PET-OMat-S (machine-learned potential) gives Zr$_2$Cu$_2$Si$_2$AsP (P4mm) a wavenumber of the lowest-lying optical phonon at the Brillouin zone centre (negative if imaginary) of 100.6 cm^-1.